First-principles data

| crystal | case | method | remark | shortest bond from adsorbate I to surface Ta [Å] |
|---|---|---|---|---|
| SiI4 adsorbed on bare cubic TaN(100), distorted | coverage 0.65 per nm², intact | rev-vdW-DF2 | partly dissociated, with a bond stretched by over 18%; the thin slab distorts; the surface is metastable, as it has a lower form; at best metastable, as a reacted form is lower in r2SCAN+rVV10 | 2.90 |